DFT results

* single gas-phase pair of neutral Sc and Fe atoms, lowest electronic state found, relative to the separated-atom limit: scalar-relativistic PBE0 (remark: not checked against measurements) interatomic potential at 1.8 Å -0.715 eV
* intermediate minimum on the potential energy surface for the gas-phase ligand exchange Nb(CH3O)5 + Al(CH3)3 → Nb(CH3O)4(CH3) + Al(CH3O)(CH3)2, spin multiplicity 1, containing both the breaking and the forming bonds: ωB97X-D3(BJ) scissile Nb–O bond distance 2.13 angstrom, Mayer bond order of the reaction's scissile Nb–O bond 0.43, scissile Al–C bond distance 2.08 angstrom, Mayer bond order of the reaction's scissile Al–C bond 0.64, Nb–C separation for the bond created by the reaction 2.52 angstrom, Nb–C Mayer BO (bond made in the reaction) 0.53
* amorphous SiO2 with a surface OH density of 4.1 nm⁻², band of the symmetric C-H stretch of CH3 bonded to N (2 modes per cell) at the reacting site after the step O-H* + SiMe2(NMe2)2 → O-SiMe(NMe2)2* + CH4, in-plane cell area of 1.5 nm²: rev-vdW-DF2 (remark: not checked against measurements; one small patch, and a learned potential made the glass; the product may have lower forms) infrared intensity per cell for polarization perpendicular to the surface 36 km/mol
* perovskite SrTiO3 with 1 Ga for Ti and 1 Nb for Ti in 8 formula units, lowest arrangement found, stress-free, space group P1, pseudocubic axes a ≤ b ≤ c: DFT (PBEsol) (remark: not checked against measurements) cell length a 3.894 angstrom, cell length b 3.894 angstrom, length of lattice vector c 3.921 angstrom, cell volume divided by the number of formula units 59.45 Å³, ⟨B–X–B⟩ angle (B = octahedral cation, X = bridging anion) 170.5 °
* RuH(PF3)2* → Ru(PF3)2* + H* on Ru(0001): RPBE//rev-vdW-DF2 (remark: this method puts whole depositions too far uphill; a bond is so stretched that an adsorbate may be little more than its pieces; a ligand is bound by another atom than usual) ΔE_rxn (species adsorbed separately) -0.06 eV
* low-density amorphous structure of InGaZnO4 at 5.53 grams per cubic centimetre, Ga atom (bonded to 5 O; 3.87 Å from the defect) at an O vacancy holding one H (charge -1; as H on metal; the missing O was bonded to 1 In, 1 Ga and 2 Zn; nearest metals Zn at 1.9 Å, Ga at 1.9 Å, In at 2.3 Å, Zn at 2.4 Å and Ga at 3.5 Å): r2SCAN meta-GGA (remark: such values missed their lab check; a learned potential made the glass; it may ionize in a larger cell; metals trap two of the electrons, and in HSE06 such forms are almost never as stable as charge +1; the sign means little, as η is near 1) ⁷¹Ga quadrupole coupling C_Q (eQV_zz/h) 14.8 MHz, asymmetry parameter of the nuclear quadrupole interaction 0.91
* amorphous Al2O3 on monolayer MoS2, Al atom (bonded to 4 O at 1.72 to 1.79 Å; 5.6 Å into the amorphous Al2O3 from the interface) in a stack: PBEsol ΔSCF on HSE06+D3(BJ) geometries (remark: atoms' shifts narrowly missed their lab check; one small model of the interface; the frozen core made Al's shifts 12% off in test molecules) Al 2p XPS peak shift towards higher binding energy from the average position inside the amorphous Al2O3 -0.06 eV, initial-state contribution to the Al 2p core-level shift relative to the mean line inside the amorphous Al2O3 -0.13 eV, Al 2p final-state shift vs. the mean BE inside the a-Al2O3 layer 0.07 eV
* the aqueous cleavage of the Ge-H bond of Ge(GeH3)F2-H (a cluster model of germanium) by HF2⁻, 3 further explicit waters, etchant at 1 mol/L, associative path: LC-ωPBE-D3(BJ)/SMD//B3LYP-D4 (remark: this method missed its lab check; no saddle was found, so a constrained structure stands in for it) Gibbs free energy of the first transition state (Ge-F bond formation) relative to the separated reactants at 25 °C 33.8 kJ/mol
* single gas-phase pair of neutral Y and Cs atoms, spin-polarized (unrestricted), lowest state found: scalar-relativistic r²SCAN ⟨S²⟩(R = 2.4 Å) 2.04, ⟨S²⟩(R = 2.6 Å) 2.05, ⟨S²⟩(R = 2.8 Å) 2.08, ⟨S²⟩(R = 3 Å) 2.12, ⟨S²⟩(R = 3.25 Å) 2.16
* amorphous SiO2 film with Mo(110) top and bottom electrodes and 1.8 × 10¹⁴ cm⁻² of extra oxygen, O atom (bonded to 1 Si at 1.64 Å and 2 Mo at 2.15 to 2.16 Å; 1.6 Å into the amorphous SiO2 from the electrode's outer plane) in a stack: r2SCAN meta-GGA (remark: one small model of the interface; the stack has a lower, rebuilt form) ground-state atoms-in-molecules (AIM) charge on O -1.47 e, number of extra electrons on the core-ionised atom in bands within approximately 1 eV of the Fermi level -0.03
* Ta2Si (I4/mcm), chemical (antisite) disorder, long-range order parameter S = 0.74, with 1 fully ordered and 0 fully disordered: r²SCAN on PBEsol geometries approx. Ta share of PDOS(EF) 98 %, approx. Si share of PDOS(EF) 2 %
* amine-functionalized monoclinic HfO2(001) bearing 3.8 bridging NH2 and 3.8 bridging OH groups per square nanometer, surface Hf atom (bonded to 5 O and N, and to N of the adsorbate; 1.1 Å below the adsorbate-free surface's top heavy atom) beside the adsorbed product of the step N-H* + Hf(NMe2)4 → N-Hf(NMe2)3* + HNMe2, adsorbed at a surface density of 0.95 × 10¹⁴ per cm²: r²SCAN+rVV10 (remark: the surface is metastable, as it has a lower form; the product may have lower forms) shortest Hf–O bond length 1.98 angstrom, longest Hf–O bond 2.29 angstrom, bonded Hf–N distance 2.20 angstrom, interatomic distance of the Hf-N bond (substrate to adsorbate) 2.50 angstrom
* the gas-phase dissociative electron attachment e⁻ + ScO(OH) → ScO + OH⁻: r²SCAN-D4//ωB97X-D3(BJ) (remark: not checked against measurements) thermodynamic threshold energy at 0 K 3.11 eV
* the intermediate in the aqueous cleavage of the Si-H bond of Si(OSiH3)3-H (a cluster model of silicon's native oxide) by NH3, 3 further explicit waters, etchant at 1 mol/L, associative path; at this point: adduct: ωB97M-V/SMD//B3LYP-D4 WBI of the Si–H bond to the leaving group 0.78, charge of the central Si in Knizia's intrinsic atomic orbital scheme 1.54 e, IAO charge q(H) of the leaving atom -0.27 e, Si–N Wiberg index for the newly created bond 0.42
* (001)-(2×1) surface of Si, clean away from the reaction site, reaction PHC(CH3)3* → PH* + H* + CH2C(CH3)2(g) (β-hydride elimination; the group's β H atom goes to a surface Si atom that is three or more bonds from its site) at the two atoms of one dimer (Si-PHC(CH3)3 and Si-H), A = 2.36 nm² per surface cell: rev-vdW-DF2//r²SCAN+rVV10 (remark: not checked against measurements; the surface rearranged as it relaxed) ΔE_rxn (separated products) 0.72 eV, reaction energy ΔE before by-product desorption, products adsorbed 0.35 eV, desorption energy E_des (gaseous product) 0.37 eV
* clean (111) surface of rhodium, F atom (bonded to 2 Rh of the surface) of reacted NF3 (split into N (on Rh) and 3 × F (on Rh)), adsorbed at a surface density of 1.01 × 10¹⁴ per cm²: PBEsol ΔSCF on r²SCAN+rVV10 geometries (remark: not checked against measurements; other products may be lower) ΔEB(F 1s) relative to N-bonded F in NF3 gas with the surface's pre-adsorption work function added -6.89 eV